ZnHgC<sub>4</sub>N<sub>4</sub>Se<sub>4</sub> [P1, #1], neutral C vacancy (VC), 28-site supercell, all Δμ = 0 relative to the elemental phases
functional: DFT (LDA)
remark: doubtful: it includes the strain energy of another functional's geometry
formation enthalpy: 2.1 eV

X2-yttrium orthosilicate [C2/c, #15], Sr incorporated on the Y sublattice (SrY) (6-fold site), substitution level 1/8
functional: DFT-r2SCAN
unit-cell edge length a: 14.51 angstrom
b-axis lattice constant: 6.822 angstrom
unit-cell edge length c: 10.34 angstrom
average distance from the dopant site to its 6 nearest neighbors: 2.472 angstrom
relative change in mean atomic volume: 1.490 %

cobalt phosphoselenide [P2<sub>1</sub>3, #198], (001) slab, slab thickness = 8.3 Å
functional: DFT-HSE06
electron affinity: 4.6 eV

TlMoOI<sub>4</sub> [C2, #5], ultrathin sheet, 2-layer stack
functional: DFT-r2SCAN
remark: not the ground state
net magnetic moment μ: 0.1 μ_B/atom

WMo<sub>3</sub>Se<sub>4</sub>S<sub>4</sub> [Cm, #8]
functional: r2SCAN+D3(BJ)
calculated VBM–CBM gap: 1.0 eV

PtCuCaO<sub>4</sub> [Imma, #74], neutral Pt vacancy (VPt), 28-site supercell, all Δμ = 0 relative to the elemental phases
functional: DFT-r2SCAN
remark: doubtful
formation enthalpy: 4.2 eV

BaIrGa2 [P63/mmc], (10-10) surface, 3.7 Å film
functional: SG4
density of states within about 0.2 eV of the Fermi energy: 0.744 states/eV per atom

strontium carbonate [P2<sub>1</sub>/m, #11], (010) slab, slab thickness = 5.1 Å
functional: TPSS
calculated smallest direct gap: 4.470 eV

Ti<sub>6</sub>CSb<sub>2</sub> [Fm-3m, #225], (111) slab, slab thickness = 9.6 Å
functional: DFT-HSE06
remark: doubtful: it includes the strain energy of another functional's geometry
surface energy γ: 1.5 J/m2

Sr<sub>10</sub>Si<sub>10</sub>O [C2/m, #12], Ba incorporated on the Sr sublattice (BaSr) (14-fold site), substitution level 1/20
functional: DFT-HSE06
ΔE<sub>sub</sub>: 0.7 eV

In5AsSb4 [Cm], (010) surface, 4.6 Å film
functional: DFT-r2SCAN
calculated VBM–CBM gap: 1.4 eV

Al<sub>3</sub>CuRu<sub>2</sub> [Pmma, #51]
functional: DFT-PBEsol
density of states within about 0.4 eV of the Fermi energy: 0.541 states/eV per atom

Zn<sub>2</sub>NiSc<sub>3</sub> [Cmmm, #65], (010) slab, slab thickness = 13.7 Å
functional: DFT-HSE06
work function φ: 3.9 eV

NbNi2Zn3 [P4/mmm]
functional: PET-OMat-S (machine-learned potential)
lowest ω<sub>opt</sub>(Γ) (< 0 if imaginary): 113.0 cm^-1

PbLa<sub>3</sub>C [R-3m, #166], In incorporated on the Pb sublattice (InPb), substitution level 1/7
functional: DFT-PBEsol
density of states within about 0.4 eV of the Fermi energy: 0.572 states/eV per atom

Pt<sub>2</sub>SeS [P4/mmm, #123]
functional: DFT-r2SCAN
density ρ: 12.24 g cm⁻³
average distance from each atom to its closest neighbor: 2.570 angstrom
mean S–neighbor distance (6 nearest neighbors): 2.571 angstrom
mean Se–neighbor distance (6 nearest neighbors): 2.571 angstrom

VCsP<sub>2</sub>S<sub>7</sub> [C2, #5], Ge incorporated on the P sublattice (Ge<sub>P</sub>), substitution level 1/6
functional: r2SCAN+D3(BJ)
calculated HOMO-LUMO gap: 0.327 eV

Ge<sub>3</sub>P<sub>4</sub> [P-43m, #215], B incorporated on the Ge sublattice (BGe), substitution level 1/24
functional: DFT-HSE06
calculated width of the largest electronic gap close to E<sub>F</sub>: 0.579 eV
calculated HOMO-LUMO gap: 0.000 eV

SnGeTeS3 [P1]
functional: MS1
enthalpy of formation: -0.3 eV per atom

NbPt [Pmma]
functional: DFT-PBEsol
volume: 16 Å^3/atom

anti-rutile dititanium nitride
functional: revTPSS
density of states within about 0.4 eV of the Fermi energy: 0.499 states/eV per atom

Cu2Ge3O8 [C2/m], (100) surface, 9.6 Å film
functional: r2SCAN+D3(BJ)
remark: not the ground state; doubtful: it includes the strain energy of another functional's geometry
surface energy γ: 0.8 J/m2

Ta2W4Ga5B3 [C2]
functional: SCAN+rVV10
density of states within about 0.4 eV of the Fermi energy: 0.433 states/eV per atom

Cr<sub>4</sub>W [I4/m, #87], neutral O at an interstitial site (O<sub>i</sub>), periodic cell with 25 atoms
functional: DFT-PBEsol
density of states within about 0.4 eV of the Fermi energy: 0.873 states/eV per atom